Computed values

GGA-PBEsol run on interstitial O at the Σ7 (321)[-111] symmetric tilt grain boundary in CsCl-type RuAl, 1 solute atom per 1.00 nm² (remark: not checked against measurements) finished: minimum segregation energy over all sites, referenced to an interstitial site in bulk RuAl (negative = attractive) = -1.02 eV
GGA-PBEsol run on interstitial N atom at the coincidence interface formed by the RuAl(110) and Ti(0001) surfaces, 1 solute per 1.26 nm², 10:18 surface unit cell match, twist angle 5.3°, Ti strain -2.2% and -4.2% (remark: not checked against measurements; an idealized interface, with no sites tried inside the Ti) finished: minimum segregation energy over all sites, referenced to an interstitial site in bulk RuAl (negative = attractive) = -2.47 eV
r²SCAN run on interstitial C segregated to the RuAl(110)/TiN(111) interface with Ti termination of the TiN, lowest-energy interstitial position, area per solute 1.64 nm², commensurate at 13:21 surface cells, twist angle of 11.3°, in-plane strains of 1.7% and -1.2% in TiN (remark: not checked against measurements; an idealized interface, with no sites tried inside the TiN) finished: ΔE for moving the solute from an interstitial site in bulk RuAl to the segregation site (negative = downhill) = -1.73 eV
RPBE run on interstitial H at the coincidence interface of RuAl(110) with Si-terminated 3C-SiC(111), one solute atom per 1.64 nm², matched at 13:20 surface cells, rotated by 16.1°, SiC strained by 0.8% and -1.3% (remark: not checked against measurements; an idealized interface, with no sites tried inside the SiC) finished: minimum segregation energy over all sites, referenced to an interstitial site in bulk RuAl (negative = attractive) = -0.67 eV
GGA-PBEsol run on interstitial B at the metastable form of the coincidence interface of RuAl(110) with O-terminated α-quartz SiO2(0001), one solute atom per 1.26 nm², matched at 10:6 surface cells, rotated by 0°, SiO2 strained by 1.1% and -1% (remark: not checked against measurements; an idealized interface, with no sites tried inside the SiO2; the partner has distorted; the clean interface may be only metastable; the interface was relaxed in a higher electronic state) finished: minimum segregation energy over all sites, referenced to an interstitial site in bulk RuAl (negative = attractive) = -1.63 eV
GGA-PBEsol run on interstitial O at the coincidence interface of RuAl(110) with Ta-terminated WC-type TaN(0001), one solute atom per 1.51 nm², matched at 6:10 surface cells, rotated by 24.7°, TaN strained by 1.6% and -0.5% (remark: not checked against measurements; an idealized interface, with no sites tried inside the TaN) finished: minimum segregation energy over all sites, referenced to an interstitial site in bulk RuAl (negative = attractive) = -1.88 eV